Simulation summary

ScZr₃Co₂ in Cmme, no. 67 by r²SCAN -> shear modulus 28 GPa, Young's modulus 77 GPa
Pd₃Au₄ in Immm, no. 71 by r2SCAN+rVV10 -> bulk modulus 181 GPa